[r2SCAN+rVV10] uncovered (0001) face of ruthenium, loss peak (mostly the symmetric C-H stretch of CH3 bonded to O) in the infrared difference spectrum (after less before, reacting groups only, field normal to the surface, 20 cm-1 line width) of the step OMe* → O* + CH3* (earlier: OMe is adsorbed alone), cell area 1.0 nm² (remark: such values missed their lab check in r2SCAN+rVV10; the product may have lower forms): harmonic wavenumber = 3000 cm-1
[rev-vdW-DF2] bare Mo(110), band of the rock of CH3 bonded to Mo and Si (the 3rd highest in wavenumber of 3 such; one mode per cell) at the reacting site after the step SiHMe3 → SiMe3* + H*, 1.1 nm² cell (remark: such values missed their lab check in r2SCAN+rVV10; the product may have lower forms): harmonic wavenumber = 692 cm-1
[rev-vdW-DF2] α-cristobalite SiO2(101) with 2.4 OSiMe3 and 2.4 OH per nm², band of the umbrella of CH3 bonded to Si (3 modes per cell) at the reacting site before the step O-H* + HfCl4 → O-HfCl3* + HCl, 1.6 nm² cell (remark: such values missed their lab check in r2SCAN+rVV10; one of several forms of this termination): harmonic wavenumber (intensity-weighted mean) = 1239 cm-1
[DFT-PBEsol] amorphous InGaZnO4 surface model (OH coverage = 6.9 nm⁻²), band of the Si-H stretch of SiH2 bonded to N and O (the higher in wavenumber of 2 such; one mode per cell) at the reacting site before the step O-SiH2(NHtBu)* + H2O → O-SiH2(OH)* + tBuNH2 (earlier: SiH2(NHtBu)2 binds at O-H and loses NHtBu as tBuNH2), cell area 1.2 nm² (remark: such values missed their lab check in r2SCAN+rVV10; one small patch, and a learned potential made the glass): harmonic wavenumber = 2176 cm-1
[r2SCAN+rVV10] H-passivated Si(100)-2×1 surface made up of H–Si–Si–H dimers, gain peak (mostly the antisymmetric C-H stretch of CH3 bonded to N) in the infrared difference spectrum (after less before, reacting groups only, field normal to the surface, 20 cm-1 line width) of the step Si-H* + Mo(NtBu)2(NMe2)2 → Si-Mo(NtBu)2(NMe2)* + HNMe2, cell area 1.2 nm² (remark: the product may have lower forms): harmonic wavenumber = 3014 cm-1
[RPBE at r2SCAN's lattice] orthorhombic HfO2 in Pca2_1, H-O pair (H_i–O_i), charge -3, C1 symmetry, local vibrational mode: the highest of 4: harmonic wavenumber (96-site cell, one k-point) = 1675 cm-1
[DFT-PBEsol] hydroxylated (0001) surface of α-Al2O3 at a bridging OH coverage of 15.3 nm⁻², band of the bend of OH bonded to two Al and Ru (mixed with the bend of OH bonded to two Al; the 3rd highest in wavenumber of 3 such; 2 modes per cell) at the reacting site after the step O-H* + RuCp2 → O-Ru(C5H5)* + CpH, cell area 1.4 nm² (remark: such values missed their lab check in r2SCAN+rVV10; the product may have lower forms): harmonic wavenumber (intensity-weighted mean) = 853 cm-1
[rev-vdW-DF2] β-Si3N4(0001) with 6.0 NH2 and 6.0 NH per nm², band of the bend of NH bonded to two Si (mixed with the torsion of NH2 bonded to Si; the lower in wavenumber of 2 such; one mode per cell) at the reacting site after the step N-H* + HfCl4 → N-HfCl3* + HCl, 1.5 nm² cell (remark: such values missed their lab check in r2SCAN+rVV10; the product may have lower forms): harmonic wavenumber = 679 cm-1
[DFT (r2SCAN)] HfZrO4 in Pc, C on O's site next to Si on Hf's site, polar orthorhombic phase, Hf and Zr in alternate (001) planes, charge -2, at a 4-fold site of O, C1 symmetry, local vibrational mode: the highest of 3 (remark: its lab check passed, but had no case like this; the structure may be metastable in r2SCAN): harmonic wavenumber = 903 cm-1, harmonic wavenumber (³⁰Si in place of ²⁸Si at the defect's Si) = 899 cm-1, harmonic wavenumber (¹³C in place of ¹²C at the defect's C) = 880 cm-1, harmonic wavenumber (¹⁸O in place of ¹⁶O at an O 1.70 Å from the defect's Si) = 896 cm-1
[DFT-PBEsol] OH-terminated monoclinic ZrO2(001) (7.5 bridging OH nm⁻²), band of the O-H stretch of hydrogen-bonded OH bonded to two Zr (4 modes per cell), cell area 1.1 nm² (remark: such values missed their lab check in r2SCAN+rVV10): harmonic wavenumber (intensity-weighted mean) = 3297 cm-1
[DFT (r2SCAN)] wurtzite AlN in P63mc, B on Al's site next to O on N's site, charge -1, C1 but nearly Cs symmetry, local vibrational mode: the only one, in a phonon gap (remark: its lab check passed, but had no case like this): harmonic wavenumber = 603 cm-1, harmonic wavenumber (¹⁰B in place of ¹¹B at the defect's B) = 607 cm-1
[DFT-PBEsol] GaN(10-10) slab with a single H adsorbed on every top-layer N and a single NH2 on every top-layer Ga, band of the rock of NH2 bonded to Ga (the lower in wavenumber of 2 such; one mode per cell) at the reacting site after the step N-H* + HfCl4 → N-HfCl3* + HCl, cell area 1.0 nm² (remark: the product may have lower forms): harmonic wavenumber = 785 cm-1
[HSE06 at r2SCAN's lattice] zincblende GaAs in F-43m, Mg-O pair (Mg_Ga–O_As), charge -2, Cs symmetry, local vibrational mode: the highest of 3: harmonic wavenumber (64-site cell, one k-point) = 529 cm-1
[DFT-PBEsol] uncovered (111) face of iridium, band of the antisymmetric C-H stretch of CH3 bonded to C (4 modes per cell) at the reacting site before the step ZnEt* → Zn* + Et* (earlier: ZnEt2 dissociates at its bond to Et), cell area 1.0 nm² (remark: such values missed their lab check in r2SCAN+rVV10): harmonic wavenumber (intensity-weighted mean) = 2970 cm-1
[PBEsol at r2SCAN's lattice] cubic MgO in Fm-3m, Mg-site B (B_Mg), charge +1, C3v symmetry, local vibrational mode: the 3rd highest of 3 (remark: its lab check passed, but had no case like this): harmonic wavenumber = 715 cm-1
[DFT-PBEsol] uncovered (100) face of copper, band of the umbrella of CH3 bonded to Si (3 modes per cell) at the reacting site after the step SiMe3(NMe2) → SiMe3* + NMe2*, cell area 1.0 nm² (remark: such values missed their lab check in r2SCAN+rVV10; the product may have lower forms): harmonic wavenumber (intensity-weighted mean) = 1187 cm-1